Simulation summary

At the DFT (PBEsol) level, Ba2BiInS5 in Cmc2_1 shows a calculated min. direct gap of 1.754 eV.

At the hybrid DFT (HSE06) level, Cu2GaScO4 in P-3m1 shows a calculated min. direct gap of 3.653 eV.

At the DD-r2SCANH level, C4HN5 in P2_1/c (+2.4% biaxial strain parallel to (010)) shows a calculated min. direct gap of 7.063 eV.

According to HSE06+D3, C16H10HgN4S4 in C2 (3 GPa) has a calculated min. direct gap of 3.273 eV.